compound; symmetry; system; theory; theoretical direct band gap [eV]
trigonal Zn6SSe3Te2; P3m1, No. 156; pressurized to 3 GPa; optB88-vdW; 0.484